r²SCAN+rVV10 predicts that PdC10N2H10Cl2 (P-1) has an electric field gradient (EFG) Vzz at nitrogen nuclei of -3.93 ×10²¹ V/m², a N-site field-gradient asymmetry parameter of 0.09, a N quadrupolar coupling constant CQ (absolute value) of 1.94 MHz, a highest ν_NQR(N) of 1.50 MHz, an electric field gradient (EFG) Vzz at chlorine nuclei of 18.4 ×10²¹ V/m² and a Cl-site field-gradient asymmetry parameter of 0.15.
DFT (r2SCAN) gives Sr5In2As (No. 140) a mean Sr Bader volume of 25.0 Å3, a mean In Bader volume of 50.7 Å3 and a mean As Bader volume of 55.7 Å3.
DFT (r2SCAN) predicts that Nb2V3As2 (C2/m) has a G of 77.7 GPa, a Young's modulus of 205 GPa, a lateral contraction ratio ν of 0.32, a density ρ of 7.61 g cm⁻³, a bulk modulus of 185 GPa and an elastic anisotropy (universal index) of 0.80.
r²SCAN shifted to the HSE06 gap gives Ga2AlN3 (No. 44) a static refractive index n(0) of 2.15, a high-frequency dielectric constant of 4.64, a refractive index at 589 nm of 2.21, a birefringence Δn at long wavelengths of 0.004, a birefringence at 589 nm of 0.003 and an Abbe value of 30.
DFT (r2SCAN) gives Mo2Cr3Fe (R-3m) a calculated E_gap of 0.00 eV.
DFT (r2SCAN) predicts that Zn8Ga (No. 139) has a wavelength of the reflectance dip of 450 nm and a R at the reflectance dip of 75 %.
r²SCAN+rVV10 predicts that RbInP2Se6 (P-1) has a ⟨q_Bader⟩(Rb) of 0.82 e, a ⟨q_Bader⟩(In) of 1.21 e, a ⟨q_Bader⟩(P) of 0.42 e and a ⟨q_Bader⟩(Se) of -0.48 e.
DFT (r2SCAN) gives NiPS (No. 198) an electric field gradient (EFG) Vzz at sulfur nuclei of 7.58 ×10²¹ V/m², a S-site field-gradient asymmetry parameter of 0.00, a S quadrupolar coupling constant CQ (absolute value) of 12.7 MHz and a highest ν_NQR(S) of 6.36 MHz.
DFT (r2SCAN) gives CuInGa2 (Cmcm) an In quadrupolar coupling constant CQ (absolute value) of 171 MHz, a highest ν_NQR(In) of 26.4 MHz, an electric field gradient (EFG) Vzz at gallium nuclei of 1.74 ×10²¹ V/m², a Ga-site field-gradient asymmetry parameter of 0.70, a Ga quadrupolar coupling constant CQ (absolute value) of 7.18 MHz and a highest ν_NQR(Ga) of 3.88 MHz.
hybrid DFT (HSE06) predicts that ScVF6 (No. 225) has a calculated minimum direct band gap of 3.73 eV.
DFT (r2SCAN) gives AcNpN2F (P4/nmm) a V/N of 16.2 Å3/atom.
r²SCAN+rVV10 gives Sc4Bi2SbAs (P2/m) a G of 42.5 GPa, a Young's modulus of 107 GPa, a lateral contraction ratio ν of 0.26, a density ρ of 6.69 g cm⁻³, a bulk modulus of 73.6 GPa and an elastic anisotropy (universal index) of 0.87.